DFT results

Mg2Y2ZnAu3 (I4mm) / vdW-DF / atomic volume: 21 Å3/atom
zinc-blende aluminum phosphide (F-43m, No. 216), (111) in-plane biaxial strain of -2.4% / GFN1-xTB (tight binding) / atomic volume: 21 Å3/atom
ScPdSn (F-43m, No. 216) / PBEsol / atomic volume: 21 Å3/atom
SrCaNCl (P6_3mc, No. 186) / PBEsol / atomic volume: 20 Å3/atom
ilmenite CdSnO3 (R-3) / HSE06 / atomic volume: 13 Å3/atom
AgGaSe2O8 (C2/m) / MACE-MPA-0 (machine-learned potential) / atomic volume: 15 Å3/atom
Sc5Co4Ni (P4/mmm, No. 123), uniaxial [100] strain of +0.8% / HSE06 (remark: doubtful: the cells may be in different spin or electronic states, so their differences needn't come from the stated change) / atomic volume: 16 Å3/atom
Ca2SnGeAs4 (I-4, No. 82) / HSE06 / atomic volume: 28 Å3/atom